Computed values

Within RPBE, a 2-atom Zn cluster on Mo(110) (lowest form found, unreacted with the surface) (remark: the same calculation in r2SCAN+rVV10 missed its lab check) is found to have a binding energy per atom against isolated adatoms (positive if bound) of 0.04 eV, an energy to detach one atom as an isolated adatom of 0.09 eV, an energy per atom relative to the bulk metal of -0.44 eV and a binding energy per atom against free atoms (positive if bound) of 1.18 eV.
Within a mean-field microkinetic model on rev-vdW-DF2 (worse than guessing on published processes), thermal ALD of Co on Co(0001) using CoCl2 and B2H6 (doses: 10 Pa for 2 s then 100 Pa for 10 s, with 5 s purges) (remark: this model missed its lab check; growth may be false or begin too cold, as the functionals may put it too far downhill; saturation is unsure, as dense layers rebuild the surface; unlimited, CVD-like growth from an endless supply of gas) is found to have a net Co growth per cycle (400 °C) of 50 atoms/nm².
A Zn atom (bonded to 4 O at 1.95 to 2.06 Å) in amorphous InGaZnO_x (In/Ga/Zn molar ratio 1/2/1) (pristine, quenched model 8) was studied in LAK on r²SCAN geometries (remark: such values missed their lab check; a learned potential made the glass; the sign means little, as η is near 1), where its quadrupole coupling C_Q of ⁶⁷Zn equals -22.0 MHz.
A defect pair of gallium incorporated on the silicon sublattice and scandium incorporated on the silicon sublattice (Ga_Si–Sc_Si) in 4H-silicon carbide (most stable configuration of each charge state) was studied in DD-r²SCAN (remark: the spin is unsure; not checked against measurements), where its relaxation volume (charge 0) equals 12.9 Å³, its slope of the formation energy with tensile biaxial strain in the (001) plane (charge 0) equals -419 meV/%, its slope of the formation energy with tensile strain under uniaxial stress along [100] (charge 0, minimum over orientations) equals -169 meV/% and its slope of the formation energy with tensile strain under uniaxial stress along [100] (charge 0, maximum over orientations) equals -166 meV/%.
Within LAK on r²SCAN geometries, an O atom (bonded to 3 In and 1 Zn at 1.95 to 2.50 Å) in amorphous In-Ga-Zn oxide (In:Ga:Zn = 10:1:1) (defect-free, quenched sample 6) (remark: such values missed their lab check; a learned potential made the glass) is found to have a quadrupole coupling C_Q of ¹⁷O of 3.91 MHz.
Within r²SCAN on HSE06 geometries, F on O's site next to a vacancy of O in HfSiO4 (space group I41/amd) (charge -2, spin 1/2, about Cs symmetry, nucleus: O with 1 Si at 1.75 Å and 2 Hf at 2.08 to 2.20 Å, 3.91 Å from the atom with the most spin, mean of 2 alike) (remark: in a test radical the isotropic part was over 25% off the all-electron value) is found to have an isotropic ¹⁷O hyperfine coupling a of -25.6 MHz and an axial ¹⁷O hyperfine coupling b (A∥ = a + 2b) of -1.73 MHz.
An O atom (in C3HCoNO4; bonded to C; accepting an H bond from O; one of 3 alike) of reacted Co(CO)3(NO) (turned into C3HCoNO4 (with H from the slab, on Si)) on (2×1)-reconstructed Si(100) surface with one Si–OH and one Si–H per dimer, all Si–OH on the same side of the row (0.85 nm⁻² coverage) was studied in PBEsol ΔSCF on r²SCAN+rVV10 geometries (remark: its lab check passed, but had no case like this; the surface is metastable, as it has a lower form; other products may be lower), where its core-level O 1s binding energy (from the vacuum level of the adsorbate-free surface, calibrated to one measured line) equals 537.41 eV.
the aqueous cleavage of the Si-Si bond of SiH3-SiH3 (a cluster model of silicon) by F⁻ (1 further explicit water, etchant at 1 mol/L, associative path) was studied in ωB97M-V/SMD//B3LYP-D4 (remark: this method missed its lab check; rough, as its top isn't a saddle; with so few waters the barrier may be far off), where its Gibbs energy barrier at 25 °C (largest rise from the reactants or any minimum reached first) equals 45.3 kJ/mol, its log10 of the Eyring rate per bond in s⁻¹ (25 °C, 1 mol/L of etchant) equals 4.9 and its log10 of the second-order Eyring rate constant per bond in L mol⁻¹ s⁻¹ (25 °C, dilute limit) equals 4.9.
Within RPBE ΔSCF on r²SCAN+rVV10 geometries, a Mo atom (in C5MoO5; bonded to 5 C and O, and to 3 Ni of the surface) of reacted Mo(CO)6 (split into C5MoO5 (on Ni) and CO (on Ni)) on adsorbate-free Ni (111) facet (1.20 nm⁻² coverage) (remark: not checked against measurements; other products may be lower; less sure for a transition metal in a compound) is found to have a core-level Mo 3d5/2 binding-energy shift (relative to Mo bonded to 6 C in gaseous hexacarbonylmolybdenum, after adding the adsorbate-free surface's work function) of -2.15 eV.
gaseous Te(NH2)(NEt2) (name: amido(diethylamido)tellurium) was studied in ωB97M-V//ωB97X-D3(BJ) (remark: not checked against measurements; the ion is at best metastable), where its adiabatic ionization energy equals 7.07 eV.
Within r²SCAN on r²SCAN+rVV10 geometries, a surface O atom (bonded to H and 2 Zr; 0.2 Å below the adsorbate-free surface's top heavy atom) beside reacted EtSH (split into C2H5S (on Zr) and H (on O)) on clean (001) face of ZrO2 in the monoclinic phase (0.93 nm⁻² coverage) (remark: the surface is metastable, as it has a lower form; other products may be lower) is found to have a Bader charge of O (ground state) of -1.35 e and a Bader charge of O (with the core hole, counting its charge) of -0.85 e.
The recoil ejection of AlF from the surface of rearranged amorphous Al2O3 with F (18.28 eV of recoil energy imparted along the outward normal to the entire AlF moiety, attached via 3 Al–O bonds with its Al lying 1.40 Å beneath the topmost atom, 1.11 nm² simulation cell, 0 K, single run) was studied in r²SCAN molecular dynamics (remark: a learned potential made the glass), where its rise of the AlF (at 62.06 fs) equals 3.51 Å and its rise of the AlF (at 76.72 fs) equals 4.00 Å.
An O atom (bonded to 2 In and 2 Ga; 2.46 Å from the defect) at interstitial H (charge -1; as H on metal; nearest metals Ga at 1.9 Å, Ga at 2.0 Å, In at 2.0 Å, Zn at 2.6 Å and In at 3.3 Å) in amorphous InGaZnO_x (In/Ga/Zn molar ratio 2/3/1) was studied in r2SCAN (remark: such values missed their lab check; a learned potential made the glass; usually not the lowest form at this charge), where its quadrupole coupling C_Q of ¹⁷O equals -3.37 MHz and its field-gradient asymmetry η equals 0.79.
the gas-phase dissociative electron attachment e⁻ + AgCl(PMe3) → Ag(PMe3) + Cl⁻ was studied in CCSD(T)//ωB97X-D3(BJ) (remark: not checked against measurements), where its thermochemical threshold energy at 0 K equals 1.01 eV.
ruthenocene on clean Nb(110) (adsorbed as the whole molecule, 0.81 per square nanometre) was studied in r²SCAN+rVV10 (remark: partly dissociated, with a bond stretched by over 18%), where its shortest bond from adsorbate Ru to surface Nb equals 2.60 Å, its shortest bond from adsorbate C to surface Nb equals 2.27 Å, its largest change in Ru-C bond length on adsorption equals 2.076 Å, its largest change in C-C bond length on adsorption equals 0.111 Å and its largest change in C-H bond length on adsorption equals 0.026 Å.
Within PBEsol on r²SCAN geometries, calcium diffusing by the vacancy mechanism in Ru2Al3 (space group I4/mmm) (Al sublattice, paired with V_Al, rich limits at the elemental references or the onset of spontaneous vacancy formation, other compounds not considered) (remark: the same calculation in r2SCAN missed its lab check; an upper bound; diffusion in real samples may be far faster) is found to have an activation energy of diffusion with equilibrium vacancies (Ru-rich) of 2.98 eV and an activation energy of diffusion with equilibrium vacancies (Al-rich) of 4.09 eV.
A defect pair of phosphorus incorporated on the silicon sublattice and tin incorporated on the silicon sublattice (P_Si–Sn_Si) in alpha-quartz silica (space group P3_221) (total magnetization (μB): 1 for q = 0, 0 for q = -1, metastable minimum for q = -1) was studied in HSE06 + one-dimensional multiphonon theory (remark: such values missed their lab check badly, and real capture can be far faster), where its direct multiphonon capture cross-section at 300 K (electron capture at charge 0) equals 8.2e-16 cm², its direct multiphonon capture cross-section at 150 K (electron capture at charge 0) equals 5e-16 cm², its direct multiphonon capture cross-section at 450 K (electron capture at charge 0) equals 1.4e-15 cm², its direct multiphonon capture coefficient at 300 K (electron capture at charge 0) equals 1.4e-08 cm³/s and its activation energy of the capture cross-section near 300 K (electron capture at charge 0) equals 0.03 eV.
A Si atom (bonded to 3 Si at 2.34 to 2.48 Å; 2.0 Å from the defect's centre; 7.7 Å into the Si0.5Ge0.5 from the other interface) at a Ge vacancy (charge 0; 7.8 Å into the Si0.5Ge0.5 from the interface) in a stack of Si0.5Ge0.5 grown pseudomorphically on Si(001) was studied in r²SCAN ΔSCF on HSE06 geometries (remark: atoms' shifts narrowly missed their lab check; one small model of the interface; the frozen core made Si's shifts 12% too large in test molecules), where its core-level Si 2p binding-energy shift (relative to the mean line inside the Si0.5Ge0.5 without the defect) equals -0.14 eV.
A defect pair of a substitutional boron atom and a substitutional sulfur atom (B_Ge–S_Ge) in diamond-cubic germanium (space group Fd-3m) (at the measured lattice, charge 0, spin 1/2, about Cs symmetry, nucleus: Ge with 3 Ge at 2.42 to 2.43 Å, with the most spin) was studied in DD-PBE0 on HSE06 geometries (remark: the isotropic part lacks core polarization), where its isotropic ⁷³Ge hyperfine coupling a equals -141 MHz and its axial ⁷³Ge hyperfine coupling b (A∥ = a + 2b) equals -19.3 MHz.
Within rev-vdW-DF2, an ordered monolayer of the phosphonic acid C10H6F17O3P (R-PO(OH)2 → RPO3H* + ½ H2, R = 1H,1H,2H,2H-perfluorodecyl) on Ir(111) (clean surface) (packing density 2.62 molecules/nm², 1 per supercell) (remark: this kind of calculation missed its lab check) is found to have a monolayer thickness (from the uncoated surface's top atom to the molecules', not counting H) of 12.6 Å.
Within HSE06, a defect pair of carbon incorporated on the boron sublattice and the nitrogen vacancy (C_B–V_N) in hexagonal boron nitride (at the measured lattice, charge -1, spin 1/2, about C1 symmetry, nucleus: B with 3 N at 1.46 to 1.56 Å, 3.03 Å from the atom with the most spin) (remark: this charge is never the stable one) is found to have a quadrupole coupling eQVzz/h of ¹¹B of 3.22 MHz, a field-gradient asymmetry η of 0.25, a net spin on the atom (in its Voronoi cell) of 0.019 electrons and a net p spin on the atom (in its PAW sphere) of 0.008 electrons.
Within LC-ωPBE-D3(BJ)/SMD//B3LYP-D4, the aqueous cleavage of the Si-Si bond of SiH(SiH3)2-SiH3 (a cluster model of silicon) by OH⁻ (1 further explicit water, etchant at 1 mol/L, associative path) (remark: this method missed its lab check; with so few waters the separated reactants lie too high, so the etchant seems too reactive) is found to have a Gibbs energy of the product complex relative to the separated reactants (25 °C) of -54.6 kJ/mol.
Within HSE06 on r²SCAN geometries, an O atom (bonded to 2 In and 1 Zn; 3.33 Å from the defect) at an O vacancy (charge +2; the missing O was bonded to 2 In, 1 Ga and 1 Zn; nearest metals Zn at 2.3 Å, Ga at 2.3 Å, In at 2.4 Å, In at 2.4 Å and Zn at 3.7 Å) in a-InGaZnO4 model prepared by cooling at 3 K/ps (remark: such values missed their lab check; a learned potential made the glass) is found to have a quadrupole coupling C_Q of ¹⁷O of 4.09 MHz.
Within PBEsol on rescaled r²SCAN geometries, Cl at a vacancy trap on the Ti sublattice of RuTi (space group Pm-3m) (remark: not checked against measurements) is found to have a log10 of the vacancies per host atom needed to trap half of the Cl (100 °C) of -57.9, a log10 of the vacancies per host atom needed to trap half of the Cl (400 °C) of -32.8 and a log10 of the vacancies per host atom needed to trap half of the Cl (800 °C) of -21.2.
A defect pair of indium incorporated on the hafnium sublattice and interstitial hydrogen (In_Hf–H_i) in monoclinic hafnium oxide (total magnetization (μB): 1 for q = -1, 0 for q = -2, metastable minimum for q = -1) was studied in r2SCAN (remark: one charge is never the lowest (negative U); the pair isn't bound at some charges; this method missed its lab check), where its transition level above valence band (-1/-2) equals 2.19 eV and its transition level below conduction band (-1/-2) equals 2.40 eV.
Within r²SCAN ΔSCF on HSE06 geometries, an Al atom (bonded to 3 O at 1.73 to 1.84 Å and 1 Al at 2.46 Å; 1.6 Å from the defect's centre; 7.2 Å into the amorphous Al2O3 from the other interface) at an O vacancy (charge 0; 6.7 Å into the amorphous Al2O3 from the interface) in a stack of Al2O3/Si(001) (remark: atoms' shifts narrowly missed their lab check; one small model of the interface; includes a wider rearrangement of the stack; the frozen core made Al's shifts 12% off in test molecules) is found to have a core-level Al 2p binding-energy shift (relative to the mean line inside the amorphous Al2O3 without the defect) of -1.61 eV.
the abstraction reaction MoOCl3 + SiCl3 → MoOCl2 + SiCl4 in the gas phase was studied in r²SCAN-D4//ωB97X-D3(BJ) (remark: the same calculation in ωB97M-V missed its lab check on transition metals' reaction enthalpies), where its reaction enthalpy at 298 K equals -97.6 kJ/mol.
Within HSE06 on r²SCAN geometries, an O atom (bonded to 2 In, 1 Ga and 1 Zn; 3.16 Å from the defect) at an O vacancy with one H 2.5 Å away (charge -1; as H on metal; the missing O was bonded to 3 In; the metals nearest to the vacant site are In at 1.9 Å, In at 2.2 Å, In at 2.4 Å, In at 2.5 Å and Ga at 3.6 Å) in amorphous InGaZnO_x (In/Ga/Zn molar ratio 5/1/6) (remark: such values missed their lab check; a learned potential made the glass; it may ionize in a larger cell; metals trap two of the electrons, and in HSE06 such forms are almost never as stable as charge +1; includes a lasting rearrangement of the glass) is found to have a quadrupole coupling C_Q of ¹⁷O of -2.91 MHz.
Antimony incorporated on the tantalum sublattice (Sb_Ta) in TiTaN2 (space group I4_1/amd) (alloy with an ordered atomic arrangement) was studied in optB86b-vdW on r²SCAN geometries (remark: not checked against measurements), where its solution energy (against bulk Sb and bulk Ta) equals 6.29 eV.
OH⁻-mediated Si–Si scission of SiH3-SiH3 (a cluster representing silicon) in aqueous medium (etchant 1 mol dm⁻³, 1 additional explicit solvent water, associative mechanism) was studied in r²SCAN-D4/SMD//B3LYP-D4 (remark: this method missed its lab check; with so few waters the separated reactants lie too high, so the etchant seems too reactive), where its Gibbs energy of the reactant complex relative to the separated reactants (25 °C) equals 25.0 kJ/mol, its Gibbs energy of the first transition state relative to the separated reactants (Si-O forms, 25 °C) equals 34.1 kJ/mol, its Gibbs energy of the first intermediate relative to the separated reactants (adduct, 25 °C) equals 9.0 kJ/mol, its Gibbs energy of the second transition state relative to the separated reactants (Si-Si breaks, 25 °C) equals 20.5 kJ/mol, its Gibbs energy of the second intermediate relative to the separated reactants (with the bond broken and a new group on the center, 25 °C) equals -5.6 kJ/mol and its Gibbs energy of the third transition state relative to the separated reactants (H transfer, 25 °C) equals -11.5 kJ/mol.
Within r²SCAN with semicore states, an O atom (bonded to 1 Ga and 3 Zn at 1.88 to 2.14 Å) in amorphous Ga-Zn mixed oxide with a molar Ga-to-Zn ratio of 1:1 (pristine, quenched model 7) (remark: such values missed their lab check; a learned potential made the glass; the sign means little, as η is near 1) is found to have a quadrupole coupling C_Q of ¹⁷O of 1.69 MHz.
An O atom (bonded to 1 In and 3 Ga; 2.83 Å from the defect) at interstitial H (charge -1; as H on metal; nearest metals Ga at 1.7 Å, Zn at 1.8 Å, Ga at 2.8 Å, Ga at 3.0 Å and Ga at 3.1 Å) in amorphous In-Ga-Zn oxide (In:Ga:Zn = 1:4:1) was studied in r2SCAN (remark: not checked against measurements; a learned potential made the glass; usually not the lowest form at this charge; without the cell's charged background, about 0.2 eV higher per unit of positive charge; with the core hole its sign may differ), where its initial-state O 1s binding-energy shift (relative to its element's mean in the defect-free film) equals -0.41 eV and its initial-state O 1s binding-energy shift (relative to the same atom without the defect) equals -0.18 eV.